| compound | symmetry | system | theory | work function [eV] |
|---|---|---|---|---|
| ScTe₄ | - | (100) film, about 13 Å thick, with Se for the outermost Te | HSE06 hybrid DFT | 5.42 |
| AgCu₉ | No. 123 | (101) face, 7.7 Å film | HSE06 hybrid DFT | 4.27 |
| PtPd5 | P-6m2 | (11-20) surface, 5.4 Å film | DFT (PBEsol) | 5.20 |
| Hf₂Zr₇ | No. 189 | (101̄0) face, 7.5 Å film | r2SCAN+SOC | 4.12 |
| Y₄RuCu₃ | No. 123 | (110) face, 7.2 Å film | HSE06 hybrid DFT | 3.34 |
| ScRuSi | P-62m | (10-10) surface, 11.9 Å film | HSE06 hybrid DFT | 4.02 |
| WHg₂TlF₆ | No. 71 | (001) face, 9.7 Å film | HSE06 hybrid DFT | 4.11 |
| Ti2W | I4/mmm | (110) surface, 13.5 Å film | HSE06 hybrid DFT | 4.65 |
| ThSb | - | (110) film, about 11 Å thick, with Gd for the outermost Th | DFT (PBEsol) | 3.97 |
| V₂CGe | No. 194 | (112̄0) face, 7.4 Å film | HSEsol | 4.13 |
| Sc₅Pd₄Zn | No. 123 | (101) face, 9.6 Å film | DFT (PBEsol) | 3.80 |
| TaNiSi | No. 189 | (101̄0) face, 15.9 Å film | r2SCAN meta-GGA | 3.92 |
| Au3CuIn | P21/c | (001) surface, 16.6 Å film | r2SCAN+SOC | 4.59 |
| CaMgY₂ | No. 123 | (110) face, 10.6 Å film | DFT (PBEsol) | 3.07 |
| HfNbPd | No. 129 | (100) face, 5.1 Å film | DFT-LDA | 3.64 |
| CaPdNiP₂ | - | (100) film, about 8 Å thick | HISS+SOC | 3.99 |